Calculated properties

Q: What does r²SCAN+rVV10 give for layered hexagonal (held flat) GaN with In on 16.7% of the cation sites (clamped to the wurtzite phase's (0001) plane at +2% biaxial strain, one quasi-random Ga40In8N48 cell)?
A: The mean Bader net atomic charge on gallium is 1.69 e, the mean Bader net atomic charge on indium is 1.65 e and the mean Bader net atomic charge on nitrogen is -1.68 e.

Q: What does r²SCAN+rVV10 give for a gain peak (mostly the scissor of NH2 bonded to Si) in the infrared difference spectrum (after less before, reacting groups only, field normal to the surface, 20 cm-1 line width) of the step N-HfCl(NH2)2* + NH3 → N-Hf(NH2)3* + HCl (earlier: HfCl4 binds at N-H and loses Cl as HCl, then NH3 replaces the grafted group's Cl with NH2, releasing HCl (twice)) on NH2/NH-terminated β-Si3N4(0001) (6.0 NH2 nm⁻², 6.0 NH nm⁻²) (cell area 1.5 nm²) (remark: such values missed their lab check in r2SCAN+rVV10; the product may have lower forms)?
A: The wave number (harmonic) is 1577 cm⁻¹.

Q: What does PBEsol ΔSCF on r²SCAN+rVV10 geometries give for a surface Hf atom (bonded to 4 O, 2 F and H; 1.1 Å below the adsorbate-free surface's top heavy atom) beside intact adsorbed B2H6 on surface-fluorinated monoclinic HfO2(001) bearing 7.6 bridging fluorine atoms per square nanometer (adsorbate coverage of 0.95 per nm²) (remark: its lab check passed, but had no case like this; one of several forms of this termination; the surface is metastable, as it has a lower form; at best metastable, as a reacted form is lower; less sure for a transition metal in a compound)?
A: The XPS chemical shift of Hf 4f7/2 from the substrate component is 0.16 eV.

Q: What does r²SCAN+rVV10 give for La- and H-doped o-Hf0.5Zr0.5O2 (Pca2₁), La on 6.25% of cation sites and H on 3.12% of anion sites (fully relaxed, single Hf15Zr15La2O62H2 SQS)?
A: The effective coordination number around La is 7.0, the mean bond distance of La to its bonded neighbours is 2.371 Å, the effective coordination number around Hf is 6.8, the mean bond distance of Hf to its bonded neighbours is 2.132 Å, the effective coordination number around Zr is 6.7 and the mean bond distance of Zr to its bonded neighbours is 2.143 Å.

Task: estimate the TASK on r²SCAN+rVV10 geometries result for a zero-bias junction of FE Hf0.5Zr0.5O2(001) (Pca2_1) with O-terminated RuO2(100) on both sides (8 cation planes thick, ordered alloy, rutile RuO2 strained to fit the film, abrupt single-domain model, polarization counted from cubic fluorite, with 1/2 O added and 1/2 H added for each outermost cation at its top interface, polarized away from the top interface) (remark: not checked against measurements; sensitive to spin; the film became distorted at an interface).
Answer: out-of-plane electric field E_film (negative if opposed to the polarization P) -10.3 MV/cm

Task: estimate the r²SCAN with HSE06 band edges result for the Ag_Zr defect in HfZrO4 [#4] (alloy with an ordered atomic arrangement) (remark: such peaks were too low in GaN).
Answer: PL band maximum ħω_max for radiative capture of a VBM hole in charge state -3 2.06 eV

Task: estimate the rev-vdW-DF2 result for substitutional Ir at the W site 3.1 Å below the Si-terminated (112) surface of tetragonal WSi2 (remark: this method missed its lab check on pure metals).
Answer: formation energy of substitutional Ir on the W site (referenced to the elemental solids) -0.17 eV and energy of segregation from the corresponding site 5.1 Å deep to this site (negative if favorable) -0.26 eV

Q: What does DD-RSH-CAM give for the Ru_i defect in Al2SbAs [#115] (alloy with an ordered atomic arrangement) (remark: a lower state may be missing; this method missed its lab check on levels)?
A: The free-to-bound emission linewidth at room temperature (electron capture in charge state +1) is 0.23 eV.